Relaxed structures from a DFT study of a regular As-As bond near the interface of Al2O3 on As-terminated GaAs(001)

They can include metastable forms and reference structures, such as a clean host or a free molecule. Learned potentials proposed many of the starting structures, and made any amorphous part.

A periodic cell (56 Al, 56 As, 48 Ga, 4 H and 78 O atoms, charge -1, net moment 1 μB), relaxed in HSE06:
242
Lattice="11.3358 0 0 0 11.3358 0 -0.0883 -0.3394 31.3893" pbc="T T T"
As 9.627 3.478 0.031
As 3.631 3.534 0.255
As 1.111 6.522 0.255
As 7.546 7.328 0.303
As 0.865 0.398 0.377
H 0.046 5.468 0.506
As 10.329 10.036 0.545
As 4.857 10.158 0.738
As 6.555 0.584 0.919
Ga 8.578 5.29 1.391
Ga 11.163 2.533 1.619
Ga 2.706 5.279 1.687
Ga 5.376 2.686 1.752
Ga 0.037 8.068 1.803
Ga 5.897 8.174 1.875
Ga 2.752 11.019 1.889
Ga 8.575 10.943 2.077
As 7.076 3.974 3.004
As 4.237 6.739 3.051
As 9.84 6.68 3.121
As 1.322 3.853 3.152
As 4.125 1.166 3.284
As 9.941 1.166 3.29
As 1.437 9.483 3.253
As 7.144 9.537 3.448
Ga 5.65 5.325 4.509
Ga 8.412 2.57 4.587
Ga 11.273 5.293 4.569
Ga 2.87 8.069 4.629
Ga -0.001 10.974 4.643
Ga 2.71 2.542 4.694
Ga 8.547 8.043 4.727
Ga 5.608 11.034 4.671
As 7.056 1.112 6.039
As 4.227 3.947 6.01
As 9.859 3.92 6.041
As 1.399 6.676 6.013
As 4.224 9.55 6.049
As 1.37 1.055 6.094
As 7.029 6.678 6.058
As 9.937 9.546 6.067
Ga 5.622 2.514 7.451
Ga 11.264 2.478 7.484
Ga 2.812 5.312 7.487
Ga 8.457 5.298 7.496
Ga 0.022 8.121 7.458
Ga 5.648 8.142 7.483
Ga 2.812 10.967 7.486
Ga 8.48 10.984 7.458
As 4.235 1.07 8.868
As 9.873 1.053 8.914
As 1.381 3.882 8.893
As 7.042 3.884 8.899
As 4.224 6.735 8.911
As 9.904 6.731 8.863
As 1.41 9.532 8.887
As 7.071 9.564 8.891
Ga 2.808 2.455 10.318
Ga 8.438 2.469 10.342
Ga 5.649 5.309 10.331
Ga 11.294 5.315 10.312
Ga 8.503 8.133 10.314
Ga -0.017 10.938 10.302
Ga 5.653 11.005 10.313
Ga 2.812 8.148 10.352
As 1.402 1.006 11.711
As 4.241 3.873 11.727
As 9.84 3.928 11.723
As 1.383 6.711 11.744
As 7.092 6.712 11.737
As 9.916 9.532 11.74
As 4.23 9.601 11.728
As 7.052 1.052 11.782
Ga 11.255 2.436 13.035
Ga 2.816 5.281 13.144
Ga 5.691 8.191 13.096
Ga 5.632 2.483 13.222
Ga -0.027 8.108 13.203
Ga 2.829 10.984 13.225
Ga 8.511 10.953 13.173
Ga 8.449 5.303 13.266
As 1.372 3.769 14.431
As 9.918 1.076 14.525
As 4.277 6.761 14.467
As 1.405 9.52 14.611
As 7.096 9.529 14.564
As 4.212 1.104 14.668
As 7.029 3.867 14.715
As 9.911 6.706 14.687
Ga 11.253 5.029 15.919
Ga 5.492 5.32 16.038
Ga 2.931 8.157 15.978
Ga 0.048 11.04 15.982
Ga 5.699 10.983 15.988
Ga 8.538 2.411 16.105
Ga 2.709 2.514 16.093
Ga 8.513 8.188 16.126
As 1.944 6.056 17.014
As 9.505 10.135 17.147
As 4.577 9.31 17.299
As 1.369 1.023 17.539
As 10.164 3.559 17.506
As 3.708 4.359 17.456
As 7.075 6.646 17.526
As 7.053 0.998 17.565
H 5.944 2.075 17.726
H 1.468 6.308 18.433
Al 8.729 5.193 18.582
Al 10.024 9.853 19.406
Al 4.251 10.233 19.458
O 9.746 6.118 19.691
Al 6.369 7.461 19.717
O 10.904 8.35 19.95
O 5.281 0.305 20.061
O 8.401 10.15 20.123
O 2.548 10.348 20.066
Al 7.254 0.147 20.227
O 8.203 4.334 20.15
Al 1.446 0.619 20.318
O 2.718 2.033 20.261
O 2.244 7.521 20.257
O 5.106 8.789 20.272
O 5.474 3.256 20.419
O 5.116 6.272 20.435
Al 1.196 9.108 20.371
O 0.036 10.677 20.415
O 8.25 1.613 20.569
Al 4.429 1.802 20.553
O 0.24 2.003 20.639
O 0.355 4.657 20.632
Al 7.242 3.078 20.805
O 2.833 4.712 20.818
Al 1.544 5.94 20.785
Al 3.947 7.562 20.751
O 7.751 7.761 20.774
Al 1.527 3.293 20.942
Al 9.886 4.773 20.925
Al 9.587 7.437 20.903
Al 4.587 4.711 21.11
Al 9.968 1.682 21.291
Al 7.867 9.265 21.823
O 9.684 3.29 22.077
O 9.603 8.923 22.134
O 7.187 10.938 22.097
O 1.764 0.635 22.241
O 9.729 6.074 22.169
O 1.077 9.09 22.15
O 4.396 1.691 22.329
Al 10.934 10.147 22.349
O 10.133 0.422 22.5
O 1.305 6.395 22.509
O 3.757 7.685 22.486
O 6.998 2.925 22.584
O 4.838 4.528 22.834
O 1.473 3.46 22.886
Al 3.379 0.394 22.988
Al 2.063 7.937 23.006
O 4.071 10.225 23.002
O 6.687 8.544 23.16
Al 4.943 8.818 23.235
Al 5.432 2.623 23.418
Al 8.551 3.079 23.41
Al 1.329 1.803 23.528
Al 7.505 0.241 23.719
Al 1.301 5.074 23.683
Al 9.53 5.947 23.887
O 8.626 1.565 24.221
O 11.191 10.337 24.169
O 6.009 0.945 24.351
O 8.482 4.527 24.362
Al 10.038 0.422 24.494
O 2.722 1.142 24.469
O 8.754 7.402 24.457
O 8.647 10.438 24.55
O -0.038 1.807 24.587
Al 4.595 5.066 24.564
O 11.092 5.373 24.641
O 2.752 5.603 24.575
O 2.042 8.483 24.67
Al 6.737 7.69 24.803
O 4.96 3.335 24.932
O 4.937 8.268 24.924
O 6.278 5.955 25.008
Al 9.116 8.911 25.313
Al 0.771 9.537 25.377
Al 7.491 4.916 25.822
Al 3.487 9.016 25.771
Al 5.604 0.377 25.979
O 4.238 10.612 25.955
Al 2.847 0.556 26.153
O 7.579 8.535 26.253
O 10.724 8.771 26.277
Al -0.015 1.995 26.357
Al 2.728 6.046 26.352
O 1.899 10.366 26.372
O 10.306 0.538 26.497
O 4.142 5.05 26.464
Al 10.822 5.122 26.466
O 8.992 5.619 26.601
Al 4.732 3.402 26.705
O 4.455 1.533 26.817
O 1.703 1.876 26.808
O 6.97 0.07 26.922
O 6.551 3.857 26.95
O 1.133 5.629 26.948
O 3.17 7.696 26.944
O 10.632 3.471 26.962
Al 7.725 8.415 27.975
Al 11.12 8.705 28.086
Al 10.335 0.337 28.261
O 3.776 3.168 28.405
Al 8.834 5.656 28.376
O 7.433 6.752 28.484
Al 6.939 0.145 28.632
Al 1.715 2.363 28.55
O 9.416 8.618 28.608
Al 4.447 1.411 28.72
O 11.212 1.782 28.741
Al 6.804 3.587 28.719
O 10.551 5.514 28.658
O 1.041 7.635 28.663
Al 2.962 7.723 28.735
O 0.195 10.357 28.655
O 8.47 4.034 28.876
Al 1.05 5.752 28.876
O 5.141 -0.224 28.998
O 6.236 1.943 28.974
O 8.806 0.031 29.097
O 2.663 0.906 29.059
Al 10.562 3.55 29.06
O 1.08 3.908 29.127
O 2.912 5.917 29.061
O 7.122 9.55 29.207
O 4.843 7.809 29.28
O 5.662 4.881 29.388
O 2.939 9.441 29.365
Al 1.75 10.762 29.544
Al 3.905 4.504 29.613
Al 6.112 6.59 29.729
Al 4.748 9.562 29.733
Al 8.81 9.748 29.937
H 6.843 0.415 30.852

A periodic cell (112 Al, 112 As, 96 Ga, 8 H and 156 O atoms), relaxed in HSE06:
484
Lattice="11.3358 11.3358 0 -11.3358 11.3358 0 -0.0883 -0.3394 31.3893" pbc="T T T"
As -1.702 3.475 0.031
As -1.7 14.812 0.033
As 1.118 6.517 0.254
As -3.793 7.332 0.305
As -7.712 14.864 0.264
As 3.624 14.866 0.262
As 1.119 17.855 0.255
As -3.793 18.668 0.305
As -10.467 11.749 0.379
As 0.869 11.749 0.377
H 0.047 5.463 0.502
As -1.007 10.031 0.549
H 0.049 16.801 0.503
As -1.007 21.368 0.551
As -6.472 10.159 0.738
As 4.865 10.16 0.734
As -4.768 11.93 0.912
As 6.569 11.931 0.908
Ga -2.753 5.294 1.385
Ga -2.753 16.63 1.388
Ga -0.168 2.54 1.625
Ga -0.166 13.875 1.627
Ga 2.712 5.285 1.689
Ga -5.954 14.023 1.743
Ga 5.382 14.023 1.741
Ga 2.713 16.621 1.689
Ga 0.045 8.072 1.794
Ga 0.045 19.409 1.795
Ga -5.435 8.183 1.877
Ga 5.899 8.184 1.875
Ga -8.577 11.029 1.876
Ga 2.76 11.029 1.873
Ga -2.756 10.948 2.072
Ga 8.579 10.949 2.071
As 4.239 6.749 3.045
As -4.261 15.319 2.992
As 7.075 15.319 2.989
As 4.24 18.084 3.047
As -1.489 6.687 3.108
As -1.488 18.024 3.111
As 1.327 3.865 3.151
As 1.448 9.491 3.236
As 1.329 15.201 3.153
As 1.446 20.827 3.24
As -7.208 12.512 3.275
As -1.396 12.506 3.291
As 4.128 12.512 3.272
As 9.939 12.509 3.289
As -4.185 9.545 3.448
As 7.148 9.546 3.446
Ga -5.682 16.672 4.498
Ga 5.656 16.669 4.499
Ga -0.062 5.305 4.561
Ga 2.873 8.083 4.618
Ga 0.01 10.975 4.626
Ga -2.927 13.918 4.574
Ga 8.408 13.919 4.574
Ga -0.06 16.641 4.563
Ga 2.873 19.418 4.62
Ga 0.005 22.315 4.627
Ga -2.775 8.048 4.714
Ga -5.728 11.048 4.655
Ga 5.607 11.049 4.654
Ga -8.621 13.886 4.685
Ga 2.718 13.884 4.685
Ga -2.778 19.388 4.714
As -1.481 3.935 6.029
As -4.298 6.689 6.044
As 1.397 6.695 5.999
As -7.116 9.572 6.038
As 4.218 9.572 6.036
As -4.283 12.463 6.027
As 7.051 12.464 6.026
As -7.108 15.297 5.997
As -1.48 15.27 6.029
As 4.233 15.292 5.998
As -4.302 18.028 6.044
As 1.399 18.029 6.002
As -1.386 9.548 6.055
As -9.961 12.399 6.08
As 1.377 12.396 6.079
As -1.394 20.893 6.056
Ga -5.685 8.162 7.447
Ga 5.647 8.165 7.448
Ga -2.848 10.995 7.419
Ga 8.48 11.002 7.429
Ga -5.713 13.871 7.437
Ga 5.627 13.867 7.442
Ga 0.022 19.471 7.448
Ga -0.069 2.491 7.452
Ga -2.877 5.312 7.488
Ga 2.809 5.331 7.461
Ga 0.026 8.128 7.458
Ga -8.525 10.985 7.482
Ga 2.81 10.983 7.484
Ga -0.066 13.824 7.45
Ga -2.879 16.649 7.484
Ga 2.816 16.662 7.461
As 1.377 3.9 8.861
As -1.432 6.739 8.869
As 4.218 6.766 8.875
As 1.406 9.547 8.894
As -4.257 9.58 8.851
As 7.066 9.585 8.859
As -7.099 12.432 8.863
As -1.457 12.398 8.875
As 4.237 12.428 8.866
As 9.873 12.409 8.883
As -4.297 15.241 8.893
As 1.382 15.231 8.86
As 7.043 15.239 8.899
As -1.435 18.084 8.856
As 4.226 18.096 8.874
As 1.399 20.887 8.885
Ga -0.042 5.303 10.3
Ga -2.848 8.156 10.287
Ga 2.82 8.159 10.338
Ga -5.653 11.027 10.269
Ga -0.038 10.956 10.287
Ga 5.666 11.023 10.289
Ga -8.532 13.835 10.289
Ga -2.878 13.81 10.295
Ga 2.807 13.827 10.295
Ga 8.459 13.821 10.317
Ga -5.698 16.694 10.291
Ga -0.038 16.652 10.278
Ga 5.646 16.69 10.298
Ga -2.852 19.495 10.281
Ga 2.815 19.493 10.318
Ga -0.041 22.298 10.283
As -1.492 3.926 11.74
As -4.246 6.738 11.729
As 1.384 6.708 11.72
As -7.072 9.612 11.663
As -1.471 9.566 11.734
As 4.256 9.612 11.713
As -9.946 12.379 11.669
As 1.391 12.372 11.676
As -7.106 15.278 11.697
As -1.492 15.264 11.686
As 4.226 15.281 11.7
As 1.387 18.047 11.707
As -4.253 18.077 11.717
As -1.471 20.902 11.726
As -4.25 12.404 11.751
As 7.079 12.404 11.759
Ga -0.086 13.787 13.016
Ga -0.079 2.423 13.054
Ga -0.081 8.089 13.114
Ga -5.647 8.223 13.076
Ga 5.713 8.219 13.105
Ga -8.469 11.02 13.094
Ga 2.831 11.014 13.145
Ga -5.647 13.906 13.108
Ga 5.679 13.908 13.11
Ga -0.069 19.433 13.106
Ga 2.805 5.311 13.161
Ga -2.847 10.983 13.222
Ga 8.485 10.973 13.211
Ga -2.892 16.638 13.198
Ga 2.801 16.656 13.163
Ga -2.891 5.329 13.252
As 1.364 3.772 14.448
As 1.348 15.122 14.436
As 1.397 20.896 14.394
As 4.297 6.812 14.498
As 1.373 9.506 14.461
As -7.081 12.532 14.483
As 4.236 12.547 14.497
As 4.276 18.172 14.492
As -4.305 9.55 14.624
As -1.388 12.433 14.553
As 9.911 12.406 14.591
As -1.466 18.043 14.598
As -1.437 6.735 14.675
As 7.054 9.569 14.667
As -4.295 15.227 14.682
As 7.016 15.239 14.697
Ga -0.109 5.046 15.91
Ga 2.827 8.179 15.898
Ga 0.102 10.976 15.919
Ga -5.687 11.14 15.916
Ga 5.628 11.153 15.918
Ga -0.138 16.404 15.886
Ga 2.781 19.55 15.881
Ga 0.103 22.323 15.903
Ga -8.535 13.835 16.003
Ga 2.772 13.86 16.007
Ga -5.838 16.655 16.027
Ga 5.46 16.677 16.029
Ga -2.805 8.234 16.134
Ga -2.801 13.775 16.104
Ga 8.525 13.802 16.097
Ga -2.772 19.54 16.113
As 1.936 6.07 16.995
As 1.888 17.451 16.976
As -7.662 10.214 17.148
As -1.793 10.181 17.154
As 3.672 10.21 17.155
As -0.835 20.525 17.171
As 3.692 4.369 17.436
As -9.472 11.947 17.401
As 1.859 11.943 17.408
As 3.643 15.744 17.436
As -1.205 3.599 17.516
As -4.284 6.684 17.514
As 7.069 12.327 17.548
As -1.203 14.949 17.506
As -4.278 18.026 17.513
As -4.301 12.36 17.562
H -5.396 13.442 17.755
H 6.044 13.43 17.808
H 1.479 6.347 18.408
H 1.43 17.739 18.386
Al -2.634 5.214 18.594
Al -2.633 16.553 18.599
Al -1.305 9.843 19.417
Al -1.263 21.139 19.4
Al -7.102 10.255 19.494
Al 4.231 10.259 19.499
O -1.598 6.114 19.701
Al -4.945 7.388 19.731
Al 6.387 7.396 19.728
O -1.626 17.461 19.723
O -0.443 8.335 19.958
O -6.279 8.72 20.008
O 5.049 8.723 20.006
O 8.455 10.159 20.023
O -2.933 10.128 20.127
O -6.032 11.616 20.094
O 5.31 11.62 20.078
O -0.433 19.643 20.103
O -3.15 4.338 20.153
O 2.225 7.483 20.249
O -8.757 10.305 20.189
O 2.567 10.304 20.182
Al 7.3 11.452 20.248
O -3.15 15.665 20.155
Al -4.068 11.462 20.277
O -8.609 13.322 20.27
O 2.725 13.325 20.273
O 2.234 18.822 20.255
Al 1.182 9.073 20.402
O 0.059 10.653 20.421
Al -9.853 11.9 20.409
Al 1.477 11.906 20.414
O -5.86 14.577 20.43
O 5.474 14.577 20.419
Al 1.195 20.406 20.42
O 0.073 21.982 20.406
O -6.212 6.251 20.466
O 5.124 6.256 20.465
O 0.26 1.957 20.604
O 0.358 4.627 20.628
O -3.078 12.933 20.567
O 8.258 12.939 20.554
Al -6.895 13.122 20.58
Al 4.441 13.12 20.577
O 0.258 13.298 20.613
O 0.347 15.973 20.638
Al -7.395 7.548 20.715
Al 3.934 7.548 20.712
O 2.843 4.676 20.822
Al 1.55 5.901 20.805
O -3.595 7.745 20.799
O 7.725 7.774 20.808
Al -4.09 14.397 20.815
Al 7.246 14.402 20.809
O 2.831 16.02 20.824
Al 1.537 17.251 20.809
Al 1.532 3.259 20.948
Al -1.449 4.759 20.925
Al -1.747 7.422 20.923
Al 1.527 14.605 20.949
Al -1.461 16.098 20.935
Al -1.759 18.756 20.966
Al 4.593 4.691 21.141
Al 4.584 16.025 21.135
Al -1.349 1.657 21.282
Al -1.353 12.997 21.29
Al -3.464 9.241 21.857
Al 7.853 9.219 21.907
O -1.643 3.266 22.06
O -1.732 8.903 22.149
O -4.131 10.919 22.116
O 7.228 10.906 22.082
O -1.647 14.603 22.071
O -1.597 6.054 22.177
O 1.056 9.048 22.175
O -1.618 17.382 22.2
O -1.763 20.248 22.194
O 1.079 20.411 22.198
O -9.561 11.96 22.282
O 1.775 11.955 22.285
O -6.935 13.027 22.35
O 4.402 13.025 22.345
O -7.565 7.719 22.45
O 3.762 7.718 22.446
Al -0.406 10.124 22.383
Al -0.411 21.451 22.386
O 1.325 6.363 22.52
O -1.188 11.741 22.502
O 10.15 11.738 22.494
O 1.322 17.71 22.528
O -4.328 14.237 22.592
O 7.01 14.24 22.584
O 1.473 3.439 22.894
O 1.472 14.778 22.896
O 4.846 15.845 22.851
O -6.486 15.856 22.858
Al 2.069 7.909 23.019
O -7.2 10.239 22.976
O 4.14 10.24 22.959
Al -7.936 11.723 23.022
Al 3.404 11.724 23.022
Al 2.079 19.253 23.027
O -4.653 8.528 23.172
O 6.668 8.529 23.194
Al -6.392 8.811 23.277
Al 4.926 8.806 23.287
Al -2.768 3.062 23.407
Al -5.887 13.94 23.443
Al 5.448 13.949 23.432
Al -2.772 14.393 23.417
Al 1.341 1.793 23.57
Al 1.343 13.131 23.57
Al 1.308 5.051 23.708
Al -3.819 11.56 23.745
Al 7.521 11.562 23.723
Al 1.305 16.393 23.71
Al -1.799 5.93 23.901
Al -1.808 17.26 23.924
O -0.132 10.328 24.189
O -2.696 12.881 24.23
O 8.64 12.883 24.216
O -0.141 21.663 24.195
O 6.022 12.263 24.347
O -2.847 4.506 24.361
O -5.317 12.269 24.365
O -2.855 15.835 24.374
O -2.58 7.388 24.46
Al -1.287 11.743 24.53
Al 10.046 11.744 24.531
O -8.598 12.465 24.496
O 2.742 12.468 24.494
O -2.592 18.721 24.473
O -0.034 1.794 24.614
Al 4.601 5.047 24.59
O 2.76 5.594 24.589
O -2.676 10.416 24.559
O 8.648 10.419 24.555
O -0.03 13.13 24.615
Al 4.604 16.383 24.586
O 2.763 16.929 24.587
O -0.238 5.359 24.653
O 2.056 8.476 24.673
O -0.24 16.694 24.661
O 2.06 19.811 24.685
Al -4.592 7.665 24.818
Al 6.732 7.665 24.839
O -6.401 8.242 24.945
O 4.974 14.652 24.946
O -5.05 5.933 25.014
O 4.919 8.237 24.953
O -6.371 14.652 24.95
O -5.055 17.269 25.027
Al -2.215 8.889 25.333
Al -2.221 20.229 25.332
Al 0.78 9.517 25.395
Al 0.778 20.854 25.398
Al -3.838 4.89 25.828
Al -7.849 9.003 25.806
Al 3.475 9.01 25.812
Al -3.844 16.223 25.838
O 4.254 10.599 25.943
O -7.088 10.596 25.954
Al -5.726 11.7 25.995
Al 5.618 11.702 25.984
Al -8.479 11.877 26.181
Al 2.864 11.878 26.178
O -3.755 8.516 26.262
O 7.575 8.524 26.269
O -0.604 8.75 26.288
O -0.61 20.087 26.29
Al -0.015 1.977 26.393
Al 2.736 6.029 26.375
O -9.423 10.343 26.392
O 1.926 10.336 26.384
Al -0.012 13.311 26.394
Al 2.74 17.364 26.374
O 4.148 5.031 26.479
Al -0.512 5.112 26.488
O -1.026 11.846 26.507
O 10.303 11.85 26.506
Al -0.509 16.447 26.497
O 4.154 16.367 26.474
O -2.346 5.607 26.6
O -2.347 16.94 26.604
Al -6.6 14.718 26.725
Al 4.743 14.718 26.72
O 1.71 1.863 26.818
O -6.876 12.85 26.832
O 4.465 12.85 26.826
O 1.713 13.194 26.819
O -4.353 11.39 26.928
O 6.986 11.398 26.924
O -0.712 3.459 26.97
O 1.141 5.609 26.955
O 3.166 7.679 26.964
O -0.709 14.791 26.974
O -4.782 15.168 26.964
O 6.56 15.172 26.958
O 1.147 16.941 26.956
O 3.175 19.013 26.963
Al -3.614 8.399 27.986
Al 7.723 8.397 27.992
Al -0.215 8.683 28.105
Al -0.217 20.019 28.105
Al -1 11.645 28.275
Al 10.333 11.647 28.274
Al -2.502 5.645 28.377
O -7.562 14.486 28.416
O 3.777 14.486 28.412
Al -2.502 16.979 28.381
O -3.905 6.735 28.488
O -3.906 18.069 28.489
Al 1.727 2.352 28.561
O -0.782 5.507 28.643
O -1.922 8.602 28.617
Al -4.393 11.463 28.64
Al 6.944 11.465 28.636
Al 1.73 13.687 28.561
O -0.779 16.841 28.639
O -1.923 19.936 28.621
O -0.123 1.764 28.723
O 1.043 7.617 28.677
O 0.203 10.337 28.662
Al -6.884 12.73 28.736
Al 4.455 12.73 28.731
O -0.119 13.098 28.727
Al -4.526 14.905 28.735
Al 6.813 14.907 28.73
O 1.044 18.952 28.673
O 0.198 21.673 28.664
Al 2.962 7.706 28.756
Al 2.964 19.043 28.754
O -2.856 4.021 28.878
Al 1.053 5.735 28.886
O -2.859 15.356 28.882
Al 1.057 17.071 28.886
O -6.192 11.093 28.997
O 5.146 11.094 28.991
O -5.097 13.261 28.985
O 6.24 13.263 28.981
Al -0.779 3.533 29.054
O 1.074 3.892 29.132
O 2.915 5.897 29.064
O -2.528 11.345 29.108
O 8.805 11.345 29.107
O -8.667 12.225 29.064
O 2.673 12.225 29.063
Al -0.774 14.866 29.056
O 1.077 15.227 29.133
O 2.917 17.233 29.063
O -4.22 9.533 29.213
O 7.115 9.533 29.215
O -6.494 7.792 29.29
O 4.842 7.791 29.288
O -8.394 9.426 29.375
O 2.944 9.427 29.373
O -5.67 16.197 29.399
O 5.668 16.198 29.395
Al 3.907 4.489 29.622
Al -9.582 10.747 29.553
Al 1.757 10.748 29.554
Al 3.911 15.824 29.62
Al -5.226 6.574 29.735
Al 6.109 6.573 29.737
Al -6.582 9.546 29.738
Al 4.758 9.545 29.734
Al -2.535 9.726 29.953
Al 8.8 9.727 29.956
H -4.479 11.763 30.846
H 6.857 11.765 30.843
